Calculated properties

| Formula | Symmetry | System | Method | Result | expt. |
|---|---|---|---|---|---|
| orthorhombic ReBiO4 | Cmcm | (102) face | r²SCAN | γ_surf 1.03 J m⁻² | - |
| rhombohedral Bi2Ca3Te6 | R-3m | - | HSE06 | calculated Eg (direct) 1.35 eV | - |
| MnVS3 | P-1 | wavelength: 633, thickness: 10 | r²SCAN | imaginary part of the interband dielectric function averaged over 800–2500 nm 9.8 | - |
| orthorhombic Cu5SrP3 | Cmcm | - | r²SCAN | bulk modulus K 109 GPa | - |
| B2 AgMg | - | - | r²SCAN | crystallographic density Dx 6.09 g/cm^3; energy relative to the most stable decomposition products -29 meV per atom; atomisation energy per atom 2.50 eV atom⁻¹; DOS at EF 0.27 per eV per atom | density 6.042 g/cm³ (single crystal, 298 K) |
| SrCaSn | Pnma | - | G0W0 from r2SCAN | Nv*K* (holes, G_0W_0) 2.1; minimum directional hole effective mass (G₀W₀) 0.20 m₀; one-shot GW effective mass of holes in the heaviest direction 1.63 m₀; assured Fermi surface complexity factor for holes from G0W0 2.1; assured hole density-of-states effective mass (G0W0) 0.79 m₀ | - |
| orthorhombic Sc4PSe3 | Cmmm | - | r²SCAN | bulk modulus K 89 GPa | - |
| triclinic W2Bi3AsO12 | P1 | - | AMSET without the carriers' screening of phonons (r2SCAN's bands fitted to HSE06's, with spin-orbit coupling) | μe (AMSET, 900 K) 1 cm² V⁻¹ s⁻¹; maximum n-type power factor at 900 K (AMSET) 2.6 μW/(cm K²); Seebeck coefficient calculated with AMSET at 900 K and an electron concentration of 10¹⁹ cm⁻³ -460 uV/K; zT_max (n-type, 900 K, assumed κ_lat) 0.18; second-best-axis μn at 900 K computed with AMSET 2 cm² V⁻¹ s⁻¹; intrinsic electron–polar-phonon scattering rate at 900 K 952.3 per ps | - |